Computed values

Calculations on the (O(i) + O(i)) complex in cubic In2O3 (charge state +1, total spin 1/2, approximate point group C1) with PBEsol on HSE06 geometries yield a net spin on all the In atoms of 0.00 electrons and a net spin on all the O atoms of 1.00 electrons.